DFT results

- inward hopping of N atoms at the stepped (211) facet of Rh, the most weakly bound atom of an adsorbed layer of 9.9 N atoms/nm² (7 per cell), with the others left on the surface, from its most stable site up to 2.15 Å deep to that 2.15 to 4.3 Å deep: RPBE + harmonic transition-state theory on rescaled rev-vdW-DF2 geometries and vibrations (remark: not checked against measurements; a whole plane shifted sideways, so it may depend on the slab's size) log10 of the rate constant in s⁻¹ (200 °C) 1.3, log10 of the rate constant in s⁻¹ (300 °C) 3.3, log10 of the rate constant in s⁻¹ (400 °C) 4.8
- SrTiO3 in non-crystalline form, reaction Ti-O + NH3 → Ti-NH2 + H-O of one molecule with one Ti-O bond, at one 1.83 Å bond picked as typical, with the attacked Ti bonded to 5 O, and the leaving O to 2 Ti and 2 Sr at angles of 90°, 94° and 129° to the bond: transition-state theory on r2SCAN+rVV10 (remark: not checked against measurements; a learned potential made the glass; other bonds change too; the search is unsure in glasses with a metal; includes the molecule's move from another atom, where it may react more easily; the attacked bond doesn't fully break; no tunnelling or back reaction) log10 of the rate constant in s⁻¹ (once the molecule is beside the bond, 400 °C) 5.7, log10 of the rate constant in s⁻¹ (once the molecule is beside the bond, 900 °C) 8.8
- non-crystalline silicon oxycarbide containing 9 atom % C but no H (simulation cell Si42C10O64), reaction Si-C + HBr → Si-Br + H-C of one molecule with one Si-C bond, at one 1.97 Å bond picked for a low product, with the attacked Si bonded to 3 O and 1 C, and the leaving C to 4 Si at angles of 100°, 110° and 111° to the bond: transition-state theory on r2SCAN+rVV10 (remark: not checked against measurements; the glass is a bond-switching model; other bonds change too; may be several orders of magnitude too high; the highest of 2 saddles; a higher saddle may lie on the way; no tunnelling or back reaction) log10 of the rate constant in s⁻¹ (once the molecule is beside the bond, 25 °C) -20.6, log10 of the rate per bond in s⁻¹ (in equilibrium with the gas at 1 bar, 25 °C) -20.9
- FSG (SiOF) with 7 at.% F (modeled as Si36F8O68), reaction Si-O + H2S → Si-SH + H-O of one molecule with one Si-O bond, at one 1.61 Å bond picked as typical, with the attacked Si bonded to 4 O, and the leaving O to 2 Si at an angle of 168° to the bond: transition-state theory on r2SCAN+rVV10 (remark: not checked against measurements; the glass is a bond-switching model; may be several orders of magnitude too high; rough, as the saddle's unstable mode wasn't resolved; no tunnelling or back reaction) log10 of the rate constant in s⁻¹ (once the molecule is beside the bond, 25 °C) -22.0, log10 of the rate per bond in s⁻¹ (in equilibrium with the gas at 1 bar, 25 °C) -33.3